CsDyZnSe3 in Cmcm was studied in r2SCAN+rVV10 (remark: 4f levels left out), where its theoretical E_gap equals 2.52 eV.
cubic Na2PbSnS3O12 in P213 was studied in r2SCAN, where its magnetization M equals 0.00 μB/atom.
orthorhombic Sn3TiO5 in Pmc21 was studied in r2SCAN, where its magnetization M equals 0.00 μB/atom.
monoclinic Cu2AgO4 in P21/c was studied in r2SCAN, where its bulk modulus B_0 equals 80 GPa.
Within the study of a defect in HSE06 (with r2SCAN+rVV10's lattice and size correction), Se vacancy in MgGa2Se4 in P2/m is found to have a donor ionisation energy E_C − E_D calculated with HSE06 of 1.62 eV and a depth of the deepest anion vacancy level from the nearest band edge (HSE06) of 0.53 eV.
Within r2SCAN+rVV10, cubic Nb2IF4 in Im-3m is found to have a theoretical E_gap of 0.36 eV.
tetragonal Zn5S3F4 in P-4m2 was studied in HSE06, where its theoretical minimum vertical gap between the valence and conduction bands equals 3.81 eV.
The (11-20) surface of YAl4N5 in P63mc was studied in r2SCAN, where its ionization potential equals 4.18 eV.
orthorhombic SnHfO4 in P21212 was studied in r2SCAN, where its atomic volume equals 12.1 Å³ per atom.
tetragonal CrLaSrO4 in I4mm was studied in r2SCAN+U, where its E_f equals -3.18 eV atom⁻¹.
Within r2SCAN, L21 AlHfCo2 is found to have an atomic volume of 13.7 Å³ per atom.
Within r2SCANh, monoclinic V7Ta8BiO40 in Cm is found to have a calculated density of 4.80 g/cm^3.
Within r2SCAN, triclinic Mo8EuCa8Sr7Ba8O48 in P1 is found to have a calculated density of 5.41 g/cm^3, an energy above the lowest-energy combination of other phases of 10 meV/atom and a cohesive energy of 5.79 eV atom⁻¹.
cubic NbRbO3 was studied in r2SCAN+rVV10, where its bulk modulus B_0 equals 196 GPa.
tetragonal NbZn4Li3S8 in P-4 was studied in r2SCAN, where its shear modulus equals 21 GPa and its modulus of elasticity equals 54 GPa.
Within r2SCAN, Li31Cu(CN2)16 in I-42m is found to have an E_f of -0.73 eV atom⁻¹.